Calculated properties

1. AgPdHf in I4mm, no. 107: r²SCAN colour CIELAB (L*) 72, colour CIELAB (a*) -4, colour CIELAB (b*) 3, colour CIELAB (C*) 5